At the r²SCAN level, the (010) face of Ba4InIrO8 (Cmmm) (top layer O, then Ba2O) shows a surface energy of 0.51 J/m2.
At the HSE06 level, a nitrogen-for-oxygen substitution in tetragonal germanium oxide shows a transition level above valence band (0/-1) of 2.26 eV and a transition level below conduction band (0/-1) of 1.49 eV.
According to r²SCAN, the (201) face of La2Ni2In (P4/mbm) (top layer Ni, then La) has a surface energy of 0.89 J/m2.
According to r2SCAN+rVV10, Fr4ReN3 (C2/c) has a formation energy of -0.32 eV/atom.
At the r²SCAN level, a neutral copper-site vacancy in LaScCu2 (P4/mmm) (Cu-rich growth conditions) shows a unrelaxed formation energy of 1.05 eV and a change of net moment of 0.0 μB.
At the r²SCAN level, the (01-12) face of NiIr2F9 (P321) (top layer IrF3, then F) shows an outer atoms move out from slab middle (Ir) of -0.61 Å.
According to r2SCAN with HSE06 band edges, a nickel-for-copper substitution in bismuth copper selenium oxide (P4/nmm) has a zero phonon line (hole capture at charge 0) of 0.88 eV, a relaxation energy (hole capture at charge 0) of 0.53 eV, a mean phonon energy (hole capture at charge 0) of 7 meV, a lower bound on the Huang Rhys factor (hole capture at charge 0) of 79.0 and a classical barrier to nonradiative capture (hole capture at charge 0) of 0.06 eV.
According to r²SCAN, the (100) face of NiPt8 (I4/mmm) (top layer a half-occupied layer of NiPt2, then 3 Pt) has a surface energy of 2.07 J/m2.
At the r2SCAN+rVV10 level, the (001) face of Ba2SiSe4 (P2_1/m) (top layer Ba, then Se) shows a filled surface states above valence top of 0.20 eV and a tensile surface stress averaged over directions of 0.4 N/m.
At the r²SCAN level, the (001) face of stannite-type AZTS (top layer a half-occupied layer of Ag, then 2 S) shows an outer atoms move out from slab middle (Ag) of -1.15 Å.
At the r²SCAN level, a neutral nitrogen-site vacancy in Ta6C3N (R3) (N-rich growth conditions) shows a unrelaxed formation energy of 2.66 eV and a change of net moment of 0.0 μB.
At the r2SCAN+rVV10 level, the (100) face of ordered Hg0.5Zn0.5Se (Pna2_1) (top layer HgZnSe2, then HgZnSe2) shows a surface energy of 0.38 J/m2.
At the r2SCAN+rVV10 with HSE06 band edges level, Te vacancy in Ba2Ge2Te5 (Pna21) (site 4a at 0.08 0.7 0.55, in the growth that favours it most) (remark: further charges may be stable; From another starting structure this defect rearranged the whole cell, so a lower form exists, its energies are upper limits, and its levels may be wrong) shows a formation energy with Fermi level at valence band top (charge +2) of -0.05 eV, a formation energy with Fermi level at valence band top (charge +1) of 1.02 eV and a formation energy with Fermi level at valence band top (charge 0) of 0.79 eV.
According to r2SCAN with HSE06 band edges, a fluorine self-interstitial in ZnAsF5 (C2/c) (at the chemical potential limit most favorable to the defect) has a formation energy with Fermi level in mid gap of 0.23 eV.
According to HSE06 on a learned potential's paths, Mg migration by the interstitial mechanism in chalcopyrite MgSiP2 (I-42d) (charge: 2, path: the easiest) has a migration barrier of 0.25 eV.
At the r²SCAN level, F_i migration in bulk 2H-tungsten(IV) selenide (singly negative) (remark: r2SCAN's barrier changed by -0.10 eV from the smaller supercell to the larger, so it may not be converged in the cell's size; this method missed its lab check) shows a migration barrier (within the (0 0 1) plane) of 1.36 eV.